First-principles data

WC run on monoclinic Al2NAs (Cm) (remark: doubtful: it includes the strain energy of another functional's geometry) finished: ΔHf = -0.62 eV atom⁻¹